Crystal	Space group	System	Theory	Remark	Result
sodium interstitial in amorphous Si2N2O	-	Fermi level at mid-gap	r2SCAN	not checked against measurements; a learned potential made the glass; the guest binds to a flaw of the glass in some cells	most stable charge state 1 e
TaN	Fm-3m, cubic	randomly distributed substitutional Si on Ta sites, 12.0 per 100 lattice sites, or 24% of the Ta sites	PBEsol	the perfect host distorts too; many defects may have changed form on relaxing	Fermi-level DOS per atom 0.26 states/(eV atom)
beta-Ga2O3	C2/m	Ti on Ga's site, octahedral Ga site, charge +1	PBEsol	-	d(Ti–O) for the 2 closest O atoms 1.88 angstrom; force constant k of the Ti–O stretch (2 nearest O atoms) 10.2 eV/Å²; d(Ti–O) for the 3rd nearest O atom 1.92 angstrom; Ti–O stretching force constant for the 3rd nearest O atom 7.1 eV/Å²; distance between Ti and its 4th closest O neighbour 2.02 angstrom; Ti–O stretching force constant for the 4th nearest O atom 3.6 eV/Å²
reaction HMe-amd* → Me-amd* + H* on Si-terminated MnP-type RhSi(011) (axes b < a < c)	-	HMe-amd: N,N'-dimethylacetamidine, Me-amd: N,N'-dimethylacetamidinate	rev-vdW-DF2	not checked against measurements	ΔE of reaction with adsorbates at infinite separation -0.14 eV
dissociation of adsorbed SiH2N(CH3)2 into adsorbed N(CH3)2 and SiH2 on the Si-terminated C54 TiSi2(111) surface	-	-	harmonic transition-state theory on r2SCAN+rVV10//rev-vdW-DF2	the same calculation in rev-vdW-DF2 missed its lab check on barriers	log10(k_1/s⁻¹), forward step, T = 200 °C 6.3; log10(k_1/s⁻¹), forward step, T = 300 °C 7.6; log10(k_1/s⁻¹), forward step, T = 400 °C 8.6; log₁₀(k_−1/s⁻¹), reverse step, per site with θ = 1 for each reacting adsorbate, T = 300 °C 8.9
amorphous indium gallium zinc oxide with an atomic ratio of In:Ga:Zn = 4:2:3	-	O atom (of a hydroxyl; neighbours Zn at 2.02 Å (which has 3 O), Zn at 2.06 Å (5 O), In at 2.29 Å (5 O); H at 0.978 Å; 0.98 Å from the defect) at interstitial H (charge -1; as a hydroxyl; nearest metals Zn at 2.3 Å, Zn at 2.3 Å, Zn at 2.5 Å, In at 2.7 Å and In at 3.1 Å)	HSE06 on r2SCAN geometries	such values missed their lab check; a learned potential made the glass; it may ionize in a larger cell; metals trap two of the electrons, and in HSE06 such forms are almost never as stable as charge +1	¹⁷O quadrupole coupling constant (C_Q) -5.02 MHz; asymmetry η_Q of the quadrupole coupling tensor 0.25
Si–O bond cleavage in Si(OSiH3)2(OH)-OSiH3 (a cluster model of SiO2) by HF2⁻ in aqueous solution	-	3 further explicit waters, etchant at 1 mol/L, associative path	ωB97M-V/SMD//B3LYP-D4	this method missed its lab check	relative Gibbs energy of the post-reaction complex (25 °C, separated reactants as zero) 22.6 kJ/mol
gas-phase dissociative ionization e⁻ + InMe2(NC4H8) → InMe(NC4H8) + CH3⁺ + 2 e⁻	-	ligand: pyrrolidino	B2GP-PLYP-D3(BJ)//ωB97X-D3(BJ)	not checked against measurements	thermochemical reaction threshold ΔE(0 K) 12.44 eV
CpH adsorbed on bare CoSi2(111), ending in a Si-Co-Si trilayer	-	coverage 0.91 per nm², intact	r2SCAN+rVV10	-	shortest C-Co bond length between adsorbate and surface 2.19 angstrom; shortest C-Si bond length between adsorbate and surface 1.94 angstrom; largest change in C-C bond length on adsorption 0.153 angstrom; largest C-H bond length change upon adsorption 0.011 angstrom
bare, unpassivated (110) RuAl	-	Cl atom (in Cl3Hf; bonded to Hf, and to Ru of the surface) of reacted HfCl4 (split into Cl3Hf (on Al and Ru) and Cl (on Al and Ru)), coverage 1.00 per nm²	PBEsol ΔSCF on r2SCAN+rVV10 geometries	not checked against measurements; other products may be lower	BE(Cl 2p3/2) + Φ(adsorbate-free surface) − BE(Cl 2p3/2, Cl bonded to Hf in HfCl4 gas) -2.35 eV
gas-phase reaction Sc(OiPr)3 → Sc(OiPr)2 + OiPr	-	-	a collision-limit estimate on PBE0-D3(BJ)	not checked against measurements	log10 of an upper bound on the high-pressure rate constant in s⁻¹ at 200 °C -31.9; log10 of an upper bound on the high-pressure rate constant in s⁻¹ at 300 °C -23.0; log10 of an upper bound on the high-pressure rate constant in s⁻¹ at 400 °C -16.8
TiN(001)/a-HfO2/TiN(001) MIM structure	-	O atom (bonded to 2 Hf at 1.91 to 2.03 Å with an angle of 126°; 4.3 Å into the amorphous HfO2 from the electrode's outer plane) in a stack	LAK ΔSCF on r2SCAN geometries	atoms' shifts narrowly missed their lab check; one small model of the interface; the stack has a lower, rebuilt form; the oxide's binding energies are probably too high	O 1s core-electron binding energy (CEBE) from the Fermi level, with one-line calibration to experiment 530.82 eV
CH3N(CH2)CH2 adsorbed on Al/Rh-terminated RhAl(110)	-	-	r2SCAN+rVV10//rev-vdW-DF2	the same calculation in rev-vdW-DF2 missed its lab check	E_f [CH4(g)/NH3(g)/H2(g) reference] 2.83 eV
gas-phase ion-pair formation e⁻ + SiMe2(OiPr) → SiMe2⁻ + OiPr⁺ (rearranged) + e⁻	-	-	B2GP-PLYP-D3(BJ)//ωB97X-D3(BJ)	not checked against measurements	thermochemical reaction threshold ΔE(0 K) 9.10 eV
Zr on W's site beside O on Se's site in free-standing monolayer 2H-WSe2	-	-	HSE06	such values missed their lab check	(0/-1) CTL above the VBM 0.69 eV; (0/-1) CTL below the CBM 1.39 eV; ε(0/-1) vs. vacuum -4.79 eV; (-1/-2) CTL above the VBM 1.67 eV; (-1/-2) CTL below the CBM 0.41 eV; ε(-1/-2) vs. vacuum -3.81 eV
low-density non-crystalline InGaZnO4 (mass density 4.75 g/cm³)	-	Zn atom (bonded to 4 O at 1.89 to 2.12 Å), defect-free, quenched sample 1	LAK on r2SCAN geometries	such values missed their lab check; a learned potential made the glass	⁶⁷Zn C_Q 24.5 MHz
dissociation of adsorbed NH3 into adsorbed NH2 and H on Ir(111) at an EtCp precoverage of 1.9 nm⁻²	-	1.61 nm² cell	RPBE//rev-vdW-DF2	the clean surface's cell may differ in width	transition-state energy relative to that on the clean surface, both referenced to the gas phase 0.55 eV
amorphous GeO2	-	reaction Ge-O + HF → Ge-F + H-O of one molecule with one Ge-O bond, at one 1.76 Å bond picked for a low transition state, with the attacked Ge bonded to 4 O, and the leaving O to 2 Ge at an angle of 110° to the bond	r2SCAN on r2SCAN+rVV10 geometries	not checked against measurements; a learned potential made the glass; other bonds change too	relative energy ΔE of the reactant complex (free gas + empty glass = 0) -0.57 eV
a single W adatom on Ru(10-10)	-	-	transition-state theory on PBEsol	the same calculation in r2SCAN+rVV10 missed its lab check on barriers; the prefactor is assumed, and may be tenfold off	exchange rate per path with a surface atom at 25 °C 5e-17 s⁻¹; exchange rate per path with a surface atom at 100 °C 3e-11 s⁻¹; exchange rate per path with a surface atom at 250 °C 0.00012 s⁻¹; exchange rate per path with a surface atom at 400 °C 0.54 s⁻¹
non-crystalline SiO2 with 4.1 surface OH groups per square nanometer	-	bis(cyclopentadienyl)dihydridomolybdenum adsorbed on a full inhibitor layer of (dimethylamino)trimethylsilane (bound by SiMe3(NMe2) + H* → SiC3H9* + C2H7N; 2.8 per nm²), 1.45 nm² cell	r2SCAN+rVV10	one patch of a glass that a learned potential made; the slab has a lower form	min. d(H···H) between adsorbate and inhibitor 2.16 angstrom; height of the precursor's Mo relative to the undisturbed layer's topmost non-H atom 1.6 angstrom; adsorbate net charge from Bader analysis 0.00 e
oxygen vacancy near the SiO2/Si(110) interface	-	0.6 Å into the amorphous SiO2 from interface 2, at a site bonded to 2 Si	HSE06	one site in one model; shallow levels aren't counted	equilibrium charge state for any Fermi level position in the Si gap 0.00 e
WOF4* → WF4* + O* on W(110)	-	-	harmonic transition-state theory on optB88-vdW//rev-vdW-DF2	the same calculation in rev-vdW-DF2 missed its lab check on barriers	log10(k_1/s⁻¹), forward step, T = 200 °C 10.8; log10(k_1/s⁻¹), forward step, T = 300 °C 11.1; log10(k_1/s⁻¹), forward step, T = 400 °C 11.3; log₁₀(k_−1/s⁻¹), reverse step, per site with θ = 1 for each reacting adsorbate, T = 300 °C 2.7; reactive sticking coefficient at 300 °C (log10) 0.0
bare W(110) vs. amorphous Si3N4 (4.3 nm⁻² NH2, 4.3 nm⁻² NH)	-	initial uptake of bis(tert-butylimido)bis(dimethylamido)molybdenum with no inhibitor, precursor at 10 Pa	transition-state theory on rev-vdW-DF2//r2SCAN+rVV10 (no better than guessing on published processes)	this method missed its lab check on sticking probabilities; first steps on ideal surfaces, not a film's selectivity; one patch of a glass that a learned potential made; the slab has a lower form; this approach missed its lab check on selectivity; uptake on W(110) may be too high	decadic logarithm of the uptake rate ratio r(W(110))/r(Si3N4) at 150 °C 6.9; decadic logarithm of the uptake rate ratio r(W(110))/r(Si3N4) at 250 °C 7.3; decadic logarithm of the uptake rate ratio r(W(110))/r(Si3N4) at 350 °C 7.6
reaction of [TaO(OH)3(H2O)2] with H3PO4 in water to give [Ta(HPO4)(OH)3(H2O)2] and H2O	-	ligand, in any protonation state: phosphate	r2SCAN-D4/SMD//B3LYP-D4 with no outer waters	not checked against measurements, and ωB97M-V/SMD's mean absolute error on binding constants is 8.1 log units	base-10 logarithm of the equilibrium constant at 25 °C 8.7